At the PBEsol+DMFT level, Fe5Co2Ni in R3m shows a long-time d-shell moment in the paramagnet (maximum over sites) of 2.186 μ_B and a maximum equal-time d-shell moment of 2.555 μ_B.